DFT results

α-cristobalite SiO2(101) with 4.9 single silanols per nm², band of the Si-O stretch of O bonded to Hf and Si (mixed with the Hf-O stretch of O bonded to Hf and Si; one mode per cell) at the reacting site after the step O-Hf(C5H5)2Cl* + H2O → O-Hf(C5H5)2(OH)* + HCl (earlier: HfCp2Cl2 binds at O-H and loses Cl as HCl), 1.6 nm² cell; GGA-PBEsol (remark: such values missed their lab check in r2SCAN+rVV10; another conformer than in r2SCAN+rVV10; the product may have lower forms); harmonic wavenumber 1052 cm-1
β-Si3N4(0001) with 6.0 NH2 and 6.0 NH per nm², band of the symmetric Hf-N stretch of NH2 bonded to Hf (one mode per cell) at the reacting site after the step N-Hf(NH2)(NEtMe)2* + NH3 → N-Hf(NH2)2(NEtMe)* + HNEtMe (earlier: Hf(NEtMe)4 binds at N-H and loses NEtMe as HNEtMe, then NH3 replaces the grafted group's NEtMe with NH2, releasing HNEtMe), 1.5 nm² cell; r2SCAN+rVV10 (remark: such values missed their lab check in r2SCAN+rVV10; the product may have lower forms; less sure, as it couples to atoms that were held); harmonic wavenumber 594 cm-1; harmonic wavenumber with D in place of H 555 cm-1